DFT results

AlAs (F-43m) with Se replacing 3.12% of the As atoms (6.8×10²⁰ cm⁻³) (regularly spaced neutral dopants, constrained to the pristine r2SCAN cell) was studied in r2SCAN (remark: not checked against measurements), where its spin-orbit correction to the Fermi energy measured from the conduction band minimum of the undoped host with rigid bands at the same electron density equals 0.000 eV.
Bi-substituted ZnO (P63mc, Zn-site dopant fraction 1.39%, dopant density 5.9×10²⁰ cm⁻³) (regularly spaced neutral dopants, constrained to the pristine r2SCAN cell) was studied in r2SCAN (remark: not checked against measurements), where its spin-orbit correction to the Fermi energy measured from the conduction band minimum of the undoped host with rigid bands at the same electron density equals 0.000 eV.
GaAlAs₂ in the P-4m2 structure with 1.56% substitution of As by Si (3.4×10²⁰ cm⁻³) (atomically ordered alloy, neutral dopants on a regular lattice, r2SCAN cell of the dopant-free crystal) was studied in r2SCAN (remark: not checked against measurements), where its SOC correction to E_V − E_F in a rigid-band model of the pristine host at equal hole density equals 0.074 eV.
Within r2SCAN, O-substituted AlN (P63mc, N-site dopant fraction 1.39%, dopant density 6.7×10²⁰ cm⁻³) (regularly spaced neutral dopants, constrained to the pristine r2SCAN cell) (remark: not checked against measurements) is found to have a spin-orbit correction to the Fermi energy measured from the conduction band minimum of the undoped host with rigid bands at the same electron density of 0.000 eV.
2H-WSe₂ (P63/mmc) substitutionally doped with chlorine to 3.2×10²⁰ cm⁻³ (1% of the selenium sites) (bulk layered material, neutral dopants in a periodic supercell, r2SCAN+rVV10 lattice constants of the pristine host) was studied in r2SCAN on r2SCAN+rVV10 geometries (remark: not checked against measurements), where its spin-orbit correction to the Fermi energy measured from the conduction band minimum of the undoped host with rigid bands at the same electron density equals -0.003 eV.